First-principles data

[MACE-MPA-0 (machine-learned potential)] MnCo₂In in Fm-3m: volume = 14 Å³ per atom
[r2SCAN] Ta₂Ni₃PdAu₂ in Ibam, Ibam atomic arrangement with 50% mixed pairs: volume = 14 Å³ per atom
[PBEsol] BaV3O8 in P21/m: volume = 13 Å³ per atom
[PBEsol] TaTiPt₁₀ in C2/m: volume = 15 Å³ per atom